Task: estimate the r2SCAN molecular dynamics result for a recoiling W atom in WS₂ (2H polytype, 6 S bonds, 150-atom cell, 0 K, lattice relaxed with r2SCAN+rVV10, recoil direction [-1 0.52 0.48 0.11], 36° from a bond, straight path passing 0.9 Å from the W atom 3.0 Å ahead, single trajectory, initial kinetic energy 35.7 eV).
Answer: PKA displacement at t = 1056.52 fs 2.25 angstrom

Q: What does r2SCAN molecular dynamics give for a recoiling Sb atom in Sb2Te3 (tetradymite structure, bonded to 6 Te, 140-atom cell at 0 K, at r2SCAN+rVV10's lattice, kicked about 3° off [11-20], 43° from pointing at a bonded neighbour, on a line that passes 0.2 Å from the Sb atom 4.3 Å ahead, one trajectory after a recoil of 7.57 eV)?
A: The PKA displacement at t = 79.7 fs is 1.80 angstrom, the PKA displacement at t = 115.28 fs is 1.99 angstrom, the PKA displacement at t = 175.28 fs is 2.20 angstrom, the PKA displacement at t = 257.78 fs is 2.42 angstrom, the PKA displacement at t = 385.28 fs is 2.34 angstrom and the PKA displacement at t = 572.78 fs is 2.60 angstrom.

Task: estimate the r2SCAN molecular dynamics result for a recoiling B atom in BN in F4̄3m, cubic (primary knock-on atom with 4 bonds to N, initial kinetic energy 117 eV, directed along [-1 1 0.2], 43° from head-on with a bonded neighbor, aimed 0.3 Å wide of the B atom 2.5 Å ahead, one 184-atom simulation at 0 K).
Answer: PKA displacement at t = 23.14 fs 3.91 angstrom, PKA displacement at t = 33.89 fs 3.95 angstrom, PKA displacement at t = 51.09 fs 4.70 angstrom, PKA displacement at t = 77.07 fs 4.99 angstrom, PKA displacement at t = 114.93 fs 3.45 angstrom and PKA displacement at t = 171.02 fs 2.86 angstrom

Q: What does r2SCAN molecular dynamics give for a recoiling Al atom in AlF₃ (α-AlF₃, coordination 6 (F), 176-atom cell at 0 K, knock-on direction ≈3° from [101̄0] and 40° from the nearest bonded neighbour, miss distance 1.1 Å to the F atom 1.4 Å ahead, single run with 81 eV recoil energy)?
A: The PKA displacement at t = 36.15 fs is 5.99 angstrom, the PKA displacement at t = 53.98 fs is 6.29 angstrom, the PKA displacement at t = 80.65 fs is 6.61 angstrom, the PKA displacement at t = 121.65 fs is 6.12 angstrom, the PKA displacement at t = 182.99 fs is 5.90 angstrom and the PKA displacement at t = 269.62 fs is 4.87 angstrom.

Task: estimate the r2SCAN molecular dynamics result for a recoiling N atom in GaN in P6₃mc, hexagonal (hexagonal wurtzite lattice, struck atom bound to 4 gallium atoms, cell of 192 atoms at 0 K, a single 20.6 eV recoil in the [0.19 0.81 -1 0.17] direction, 14° from heading straight for a bonded atom, initial line of flight missing the gallium atom 1.9 Å ahead by 0.5 Å).
Answer: PKA displacement at t = 26.71 fs 1.52 angstrom, PKA displacement at t = 39.01 fs 2.01 angstrom, PKA displacement at t = 57.66 fs 2.49 angstrom, PKA displacement at t = 88.88 fs 3.16 angstrom, PKA displacement at t = 130.99 fs 2.72 angstrom and PKA displacement at t = 197 fs 2.38 angstrom